According to DFT-LDA, Ru3Ga2Al [Cmmm] has a density of states within about 0.2 eV of the Fermi level of 0.847 states/eV per atom.
According to HSE06+D3, a 2D form of PS₂SeZn [C2/m, No. 12] (2 layers) has a mean distance to the nearest neighbour of 2.159 Å, a height between the outermost atoms of 10.20 Å and a mean spacing of the layers of 6.755 Å.
At the GGA-PBEsol level, a Cd_Cu center (site 2 of 5) in Ag₄Co₃Cu₅ [P3m1, No. 156] (20% Cd) shows a lattice constant a of 2.697 Å, a lattice constant c of 26.14 Å, a mean distance from the doped site to its 12 nearest neighbours of 2.809 Å and a change in volume per atom of 5.049 %.
At the HSE level, a thin (112̄0)-oriented layer of AlCaCu₂ (about 10 Å thick, with Sn for the outermost Al) shows a calculated band gap of 0.00 eV.